{"compound": "trigonal CaI2 (0001)/hexagonal BN (0001) interface", "method": "r2SCAN+rVV10 with HSE06 band edges", "valence band offset Ev(CaI2) − Ev(BN) [eV]": -0.11, "conduction band offset Ec(CaI2) − Ec(BN) [eV]": -1.35}
{"compound": "orthorhombic Ag2O3 (110)/cubic AlAs (110) interface", "method": "r2SCAN+rVV10 with HSE06 band edges", "valence band offset Ev(Ag2O3) − Ev(AlAs) [eV]": -1.11, "conduction band offset Ec(Ag2O3) − Ec(AlAs) [eV]": -1.39}
{"compound": "rhombohedral CaPdF6 (11-20)/tetragonal BaO2 (001) interface", "method": "r2SCAN+rVV10 with HSE06 band edges", "valence band offset Ev(CaPdF6) − Ev(BaO2) [eV]": -2.58, "conduction band offset Ec(CaPdF6) − Ec(BaO2) [eV]": -2.00}
{"compound": "F-43m InAs(111)A on R-3c Al2O3(0001)", "method": "r2SCAN+rVV10 with HSE06 band edges", "valence band offset Ev(InAs) − Ev(Al2O3) [eV]": 4.16, "conduction band offset Ec(InAs) − Ec(Al2O3) [eV]": -3.74}
{"compound": "cubic La2O3 (110)/cubic CdS (110) interface", "method": "r2SCAN+rVV10 with HSE06 band edges", "valence band offset Ev(La2O3) − Ev(CdS) [eV]": -0.93, "conduction band offset Ec(La2O3) − Ec(CdS) [eV]": 1.87}
{"compound": "rhombohedral NaLuS2 (0001)/hexagonal MoSe2 (0001) interface", "method": "r2SCAN+rVV10 with HSE06 band edges", "valence band offset Ev(NaLuS2) − Ev(MoSe2) [eV]": 0.87, "conduction band offset Ec(NaLuS2) − Ec(MoSe2) [eV]": 2.71}
{"compound": "cubic NaCl (110)/hexagonal SrAgP (10-10) interface", "method": "r2SCAN+rVV10 with HSE06 band edges", "valence band offset Ev(NaCl) − Ev(SrAgP) [eV]": -5.62, "conduction band offset Ec(NaCl) − Ec(SrAgP) [eV]": 0.12}
{"compound": "cubic ZnS (110)/orthorhombic Sr2SnS4 (100) interface", "method": "r2SCAN+rVV10 with HSE06 band edges", "valence band offset Ev(ZnS) − Ev(Sr2SnS4) [eV]": 0.55, "conduction band offset Ec(ZnS) − Ec(Sr2SnS4) [eV]": 0.37}
{"compound": "F-43m BAs(111)B on P42/mnm TiO2(110)", "method": "r2SCAN+rVV10 with HSE06 band edges", "valence band offset Ev(BAs) − Ev(TiO2) [eV]": 3.13, "conduction band offset Ec(BAs) − Ec(TiO2) [eV]": 1.51}
{"compound": "cubic SrF2 (110)/chalcopyrite MgGeP2 (100) interface", "method": "r2SCAN+rVV10 with HSE06 band edges", "valence band offset Ev(SrF2) − Ev(MgGeP2) [eV]": -3.97, "conduction band offset Ec(SrF2) − Ec(MgGeP2) [eV]": 3.02}
{"compound": "P-3m1 Mg3Sb2(0001) on P21/m Y2S3(10-1)", "method": "r2SCAN+rVV10 with HSE06 band edges", "valence band offset Ev(Mg3Sb2) − Ev(Y2S3) [eV]": 1.83, "conduction band offset Ec(Mg3Sb2) − Ec(Y2S3) [eV]": 0.00}
{"compound": "tetragonal CuGaSe2 (101)/tetragonal ZnGeP2 (101) interface, coincidence cell 2", "method": "HSE06", "remark": "this method missed its lab check", "valence band offset Ev(CuGaSe2) − Ev(ZnGeP2) [eV]": -0.19, "conduction band offset Ec(CuGaSe2) − Ec(ZnGeP2) [eV]": -0.68}
{"compound": "cubic CdTe (110)/cubic ZnS (110) interface", "method": "r2SCAN+rVV10 with HSE06 band edges", "valence band offset Ev(CdTe) − Ev(ZnS) [eV]": 1.01, "conduction band offset Ec(CdTe) − Ec(ZnS) [eV]": -1.11}
{"compound": "P63mc CdSe(10-10) on Fm-3m Rb2PbCl6(111)", "method": "r2SCAN+rVV10 with HSE06 band edges", "valence band offset Ev(CdSe) − Ev(Rb2PbCl6) [eV]": 1.78, "conduction band offset Ec(CdSe) − Ec(Rb2PbCl6) [eV]": 0.96}
{"compound": "cubic TiPtGe (100)/orthorhombic SrHfO3 (010) interface", "method": "r2SCAN+rVV10 with HSE06 band edges", "valence band offset Ev(TiPtGe) − Ev(SrHfO3) [eV]": 3.43, "conduction band offset Ec(TiPtGe) − Ec(SrHfO3) [eV]": -0.81}
{"compound": "P-4m2 AlGaAs2(100) [zincblende (110)] on F-43m ZnSe(110)", "method": "r2SCAN+rVV10 with HSE06 band edges", "remark": "not checked against measurements", "valence band offset Ev(AlGaAs2) − Ev(ZnSe) [eV]": 0.91, "conduction band offset Ec(AlGaAs2) − Ec(ZnSe) [eV]": 0.32}
{"compound": "rhombohedral LaAlO3 (0001)/rhombohedral MgAl2Se4 (0001) interface", "method": "r2SCAN+rVV10 with HSE06 band edges", "valence band offset Ev(LaAlO3) − Ev(MgAl2Se4) [eV]": -1.47, "conduction band offset Ec(LaAlO3) − Ec(MgAl2Se4) [eV]": 1.82}
{"compound": "chalcopyrite MgGeAs2 (100)/cubic GaAs (100) interface, coincidence cell 2", "method": "r2SCAN+rVV10", "remark": "not checked against measurements", "valence band offset Ev(MgGeAs2) − Ev(GaAs) [eV]": -0.30, "conduction band offset Ec(MgGeAs2) − Ec(GaAs) [eV]": -0.01}
{"compound": "tetragonal Ga2AsP (100) [zincblende (110)]/tetragonal Si3Ge (112) [diamond structure (110)] interface, coincidence cell 2", "method": "HSE06", "remark": "not checked against measurements", "valence band offset Ev(Ga2AsP) − Ev(Si3Ge) [eV]": -0.32, "conduction band offset Ec(Ga2AsP) − Ec(Si3Ge) [eV]": 0.60}
{"compound": "rhombohedral KDyS2 (0001)/orthorhombic Bi2O2S (021) interface", "method": "r2SCAN+rVV10 with HSE06 band edges", "remark": "4f levels left out", "valence band offset Ev(KDyS2) − Ev(Bi2O2S) [eV]": 0.77}
{"compound": "P3m1 CuScS2(11-20) on Pnma BaCeO3(010)", "method": "r2SCAN+rVV10 with HSE06 band edges", "valence band offset Ev(CuScS2) − Ev(BaCeO3) [eV]": 2.42, "conduction band offset Ec(CuScS2) − Ec(BaCeO3) [eV]": 0.37}
{"compound": "tetragonal AlInP2 (112) [zincblende (110)]/cubic BAs (110) interface", "method": "r2SCAN+rVV10 with HSE06 band edges", "valence band offset Ev(AlInP2) − Ev(BAs) [eV]": -0.59, "conduction band offset Ec(AlInP2) − Ec(BAs) [eV]": -0.15}
{"compound": "I-42d CdSiAs2(110) on F-43m BeTe(110)", "method": "r2SCAN+rVV10 with HSE06 band edges", "remark": "not checked against measurements", "valence band offset Ev(CdSiAs2) − Ev(BeTe) [eV]": 0.12, "conduction band offset Ec(CdSiAs2) − Ec(BeTe) [eV]": -0.81}
{"compound": "trigonal GeO2 (10-10)/tetragonal CdAs2 (110) interface", "method": "r2SCAN+rVV10 with HSE06 band edges", "valence band offset Ev(GeO2) − Ev(CdAs2) [eV]": -2.84, "conduction band offset Ec(GeO2) − Ec(CdAs2) [eV]": 1.68}
{"compound": "I41/a CaMoO4(112) on Fm-3m PbSe(111)", "method": "r2SCAN+rVV10 with HSE06 band edges", "valence band offset Ev(CaMoO4) − Ev(PbSe) [eV]": -4.58}
{"compound": "cubic GaSb (100)/trigonal SnS2 (0001) interface", "method": "r2SCAN+rVV10 with HSE06 band edges", "valence band offset Ev(GaSb) − Ev(SnS2) [eV]": 2.24, "conduction band offset Ec(GaSb) − Ec(SnS2) [eV]": 0.57}
{"compound": "cubic Ge (100)/tetragonal RbN3 (001) interface", "method": "r2SCAN+rVV10 with HSE06 band edges", "valence band offset Ev(Ge) − Ev(RbN3) [eV]": 3.23, "conduction band offset Ec(Ge) − Ec(RbN3) [eV]": -1.66}
{"compound": "Fm-3m CaTe(100) on P42/mnm SnO2(100)", "method": "r2SCAN+rVV10 with HSE06 band edges", "valence band offset Ev(CaTe) − Ev(SnO2) [eV]": 3.52, "conduction band offset Ec(CaTe) − Ec(SnO2) [eV]": 2.70}
{"compound": "InSe (0001) (P-6m2)/tetragonal PdSe (100) interface", "method": "r2SCAN+rVV10 with HSE06 band edges", "valence band offset Ev(InSe) − Ev(PdSe) [eV]": -0.02, "conduction band offset Ec(InSe) − Ec(PdSe) [eV]": 0.17}
{"compound": "Fm-3m Rb2S(111) on Amm2 BaTiO3(100)", "method": "r2SCAN+rVV10 with HSE06 band edges", "valence band offset Ev(Rb2S) − Ev(BaTiO3) [eV]": 1.49, "conduction band offset Ec(Rb2S) − Ec(BaTiO3) [eV]": 0.93}
{"compound": "Fdd2 Sr3P4(010) on P21/c Pb2O3(10-2)", "method": "r2SCAN+rVV10 with HSE06 band edges", "valence band offset Ev(Sr3P4) − Ev(Pb2O3) [eV]": 0.70, "conduction band offset Ec(Sr3P4) − Ec(Pb2O3) [eV]": 0.22}
{"compound": "F-43m CdS(110) on P-4m2 InGaP2(100) [zincblende (110)]", "method": "r2SCAN+rVV10 with HSE06 band edges", "remark": "not checked against measurements", "valence band offset Ev(CdS) − Ev(InGaP2) [eV]": -1.02, "conduction band offset Ec(CdS) − Ec(InGaP2) [eV]": -0.69}